First-principles data

formula; symmetry; case; functional; remark; result
amorphous In-Ga-Zn-O (In:Ga:Zn = 5:1:3); -; "Zn atom (bonded to 4 O; 3.63 Å from the defect) at interstitial H (charge -1; as H on metal; nearest metals In at 1.8 Å, In at 2.0 Å, Zn at 2.5 Å, Zn at 2.7 Å and In at 2.9 Å)"; LAK on r2SCAN geometries; "such values missed their lab check; a learned potential made the glass; usually not the lowest form at this charge"; QCC C_Q for Zn-67 21.9 MHz
GaAs; -; V_As-Se_As complex, net spin 0 μB at charge 0 and 1 μB at charge -1; HISS + one-dimensional multiphonon theory with HSE06 coupling; "one charge is never the lowest (negative U); the same atoms are lower as another defect; it has rearranged away from the named sites; one vibration describes it poorly; depends on where the coupling is taken; such values missed their lab check badly, and real capture can be far faster"; direct multiphonon electron capture cross-section at 300 K, charge state 0 4.9e-20 cm²
MoC; No. 187; point defect Pd_Mo, rich limits set by the pure elements or spontaneous vacancies, ignoring other compounds; PBEsol on r2SCAN geometries; not checked against measurements; "dissolution energy of Pd from bulk Pd (Mo-rich) 3.13 eV; dissolution energy of Pd from bulk Pd (C-rich) 2.68 eV"
Ge-topped Si(001)-2×1 surface, otherwise H-passivated; -; band of the antisymmetric Si-H stretch of SiH2 bonded to two Ge (one mode per cell) at the reacting site before the step SiH2* → Si* + H2(g) (bridging the two atoms of one dimer (Ge and Ge)), 2.4 nm² cell; r2SCAN+rVV10; not checked against measurements; IIR per cell (E ⊥ surface) 0.0 km/mol
pristine Si0.5Ge0.5(100) with buckled dimers in a p(2×2) arrangement; -; "Si atom (bonded to 3 H and N; one of 3 alike) of intact adsorbed trisilylamine, coverage 0.82 per nm²"; r2SCAN ΔSCF on r2SCAN+rVV10 geometries; "not checked against measurements; one random arrangement of the alloy; at best metastable, as a reacted form is lower"; "ΔBE(Si 2p3/2) vs. Si bonded to 3 H and N in SiH3(NSi2H6)(g) -0.51 eV; initial-state component of the Si 2p3/2 core-level binding energy shift, referenced to Si bonded to 3 H and N in isolated gas-phase SiH3(NSi2H6) 1.46 eV; final-state relaxation contribution to the Si 2p3/2 BE shift with respect to the Si atom bonded to 3 H and N in the gas-phase SiH3(NSi2H6) molecule -1.97 eV"
amorphous InGaZnO4 with 6.9 OH per nm²; -; "C atom (in C8H19N2Ta; bonded to N and 3 C) of the adsorbed product of the step O-H* + O-Ta(NtBu)(NEt2)2* → (O)2Ta(NtBu)(NEt2)* + HNEt2 (earlier: Ta(NtBu)(NEt2)3 binds at O-H and loses NEt2 as HNEt2), coverage 0.86 per nm²"; r2SCAN+rVV10; "one small patch, and a learned potential made the glass; the surface is metastable, as it has a lower form; the product may have lower forms"; "r(C-N) 1.43 Å; minimum C–C bond length 1.53 Å; C-C bond length (max) 1.54 Å; vertical position with respect to the top non-H surface atom prior to adsorption 2.8 Å"
the gas-phase ligand exchange Ti(CH3)2Cp2 + SiH2Cl2 → Ti(CH3)Cp2Cl + SiH2ClCH3; -; -; transition-state theory with Eckart tunneling on r2SCAN-D4//ωB97X-D3(BJ); "not checked against measurements; part of the path wasn't followed, so the barrier may be higher"; "log10 k at 100 °C (high-pressure limit, k in cm³ molecule⁻¹ s⁻¹) -22.9; log10 k at 200 °C (high-pressure limit, k in cm³ molecule⁻¹ s⁻¹) -21.4; log10 k at 300 °C (high-pressure limit, k in cm³ molecule⁻¹ s⁻¹) -20.4; log10 k at 400 °C (high-pressure limit, k in cm³ molecule⁻¹ s⁻¹) -19.6"
clean (10-10) facet of AlN; -; etch step CCl4(g) → CCl3 (on 2 Al) + Cl (on 1 Al), where the CCl3 is held only through its Cl, with no bond from its C to the surface (CCl4 breaking its C-Cl bond), 0.93 nm² cell; RPBE//r2SCAN+rVV10; "not checked against measurements; a far lower form of the product probably exists"; relative energy of the product (separated reactants = 0) -0.05 eV
5-atom tin cluster supported on monolayer PtSe2 in the 1T phase; -; unreacted with the surface; DFT-PBEsol; the same calculation in r2SCAN+rVV10 missed its lab check; energy of the heaped or upright form relative to the flat-lying form -0.37 eV
monoclinic HfO2; -; W_Hf-Si_Hf complex, charge +1, spin 1/2, about C1 symmetry, nucleus: O with 1 W at 2.00 Å and 2 Hf at 2.07 to 2.15 Å, 2.0 Å from the atom with the most spin; DD-PBE0 on HSE06 geometries; -; "¹⁷O isotropic hyperfine coupling constant 1.40 MHz; anisotropic ¹⁷O hyperfine coupling constant b (A∥ = a + 2b) -5.56 MHz; CQ(¹⁷O) -3.07 MHz; N↑ − N↓ in the atom's Voronoi cell 0.042 electrons"
gaseous Al(NCO)2; -; name: bis(isocyanato)aluminium; binary-encounter-Bethe (BEB) theory on G0W0 levels//ωB97X-D3(BJ); this method missed its lab check; maximum total ionisation cross section by electron impact 11.9 Å²
a-SiO2 (1 OH per 6 Si, Si36O75H6 supercell); -; reaction Si-O + CH3OH → Si-OCH3 + H-O of one molecule with one Si-O bond, at one 1.62 Å bond picked as typical, with the attacked Si bonded to 4 O, and the leaving O to 2 Si at an angle of 128° to the bond; r2SCAN+rVV10; "not checked against measurements; the glass is a bond-switching model"; energy of the unreacted molecule adjacent to the bond vs. the isolated molecule and guest-free glass -0.18 eV